With r²SCAN, we obtain for Ga2InAu6 (C2/c) a ⟨V_Bader⟩(Au) of 20.5 Å3, a ⟨V_Bader⟩(In) of 16.9 Å3 and a ⟨V_Bader⟩(Ga) of 12.8 Å3. Calculations on InLa (Cmcm) with r²SCAN yield a ⟨V_Bader⟩(La) of 28.2 Å3 and a ⟨V_Bader⟩(In) of 38.5 Å3. Calculations on FeO3 (C2/m) with r2SCAN+U+rVV10 yield a ⟨V_Bader⟩(Fe) of 8.6 Å3 and a ⟨V_Bader⟩(O) of 14.4 Å3. Calculations on V3Cu2Ca3O12 (I4_1/acd) with r2SCAN+U yield a ⟨V_Bader⟩(Ca) of 11.5 Å3, a ⟨V_Bader⟩(Cu) of 9.6 Å3, a ⟨V_Bader⟩(V) of 7.4 Å3 and a ⟨V_Bader⟩(O) of 13.7 Å3. With r2SCAN+rVV10, we obtain for TaRaCsS4 (P2_1/m) a ⟨V_Bader⟩(Cs) of 39.2 Å3, a ⟨V_Bader⟩(Ra) of 30.9 Å3, a ⟨V_Bader⟩(Ta) of 14.4 Å3 and a ⟨V_Bader⟩(S) of 36.0 Å3. Calculations on Zn2LaSr2As4 (C2/m) with r2SCAN+rVV10 yield a ⟨V_Bader⟩(Sr) of 19.6 Å3, a ⟨V_Bader⟩(La) of 22.0 Å3, a ⟨V_Bader⟩(Zn) of 15.5 Å3 and a ⟨V_Bader⟩(As) of 32.3 Å3. Calculations on FrSb (P2_12_12_1) with r2SCAN+rVV10 yield a ⟨V_Bader⟩(Fr) of 47.4 Å3 and a ⟨V_Bader⟩(Sb) of 48.9 Å3. With r²SCAN, we obtain for IrTm (Pm-3m) a ⟨V_Bader⟩(Tm) of 13.4 Å3 and a ⟨V_Bader⟩(Ir) of 24.3 Å3. Calculations on Sn4Cu3 (C2/m) with r²SCAN yield a ⟨V_Bader⟩(Cu) of 14.5 Å3 and a ⟨V_Bader⟩(Sn) of 23.6 Å3. With r²SCAN, we obtain for LaPtGe (P-6m2) a ⟨V_Bader⟩(La) of 21.5 Å3, a ⟨V_Bader⟩(Pt) of 26.6 Å3 and a ⟨V_Bader⟩(Ge) of 20.8 Å3. Calculations on MgIn2Sn (P4mm) with r²SCAN yield a ⟨V_Bader⟩(Mg) of 8.2 Å3, a ⟨V_Bader⟩(In) of 29.0 Å3 and a ⟨V_Bader⟩(Sn) of 33.9 Å3. With r²SCAN, we obtain for SnLaGe (Cmcm) a ⟨V_Bader⟩(La) of 24.0 Å3, a ⟨V_Bader⟩(Sn) of 31.6 Å3 and a ⟨V_Bader⟩(Ge) of 27.0 Å3. With r²SCAN, we obtain for Cu3MgSr2Ge4 (P-4m2) a ⟨V_Bader⟩(Sr) of 18.3 Å3, a ⟨V_Bader⟩(Mg) of 6.5 Å3, a ⟨V_Bader⟩(Cu) of 17.2 Å3 and a ⟨V_Bader⟩(Ge) of 25.0 Å3. Calculations on NpBa2Rb3Se6 (C2/m) with r2SCAN+rVV10 yield a ⟨V_Bader⟩(Rb) of 30.2 Å3, a ⟨V_Bader⟩(Ba) of 28.5 Å3, a ⟨V_Bader⟩(Np) of 20.0 Å3 and a ⟨V_Bader⟩(Se) of 42.3 Å3. Calculations on Fe6Ni5Pd (Cmmm) with r²SCAN yield a ⟨V_Bader⟩(Fe) of 10.8 Å3, a ⟨V_Bader⟩(Ni) of 11.8 Å3 and a ⟨V_Bader⟩(Pd) of 15.7 Å3. Calculations on BiCaRbBr6 (P312) with r2SCAN+rVV10 yield a ⟨V_Bader⟩(Rb) of 29.7 Å3, a ⟨V_Bader⟩(Ca) of 13.8 Å3, a ⟨V_Bader⟩(Bi) of 22.0 Å3 and a ⟨V_Bader⟩(Br) of 44.0 Å3.